crystal  system  functional  remark  Arrhenius desorption activation energy of the intact molecule at 250 °C [eV]  log10 of the attempt frequency for molecular desorption in s⁻¹ at 250 °C  log10 of the molecular desorption rate constant in s⁻¹ at 150 °C  log10 of the molecular desorption rate constant in s⁻¹ at 250 °C  log10 of the molecular desorption rate constant in s⁻¹ at 350 °C
amorphous SiO2 with 4.1 OH per nm²  (benzene)(1,3-cyclohexadiene)ruthenium adsorbed on a full inhibitor layer of bis(dimethylamino)dimethylsilane (bound by SiMe2(NMe2)2 + H* → SiC4H12N* + C2H7N; 2.1 per nm²), less one molecule per cell,, 1.45 nm² cell  transition-state theory on r2SCAN+rVV10  not checked against measurements; one patch of a glass that a learned potential made; the reference layer relaxed to a lower form; the slab has a lower form; with estimated vibrations  0.68  17.9  9.8  11.4  12.4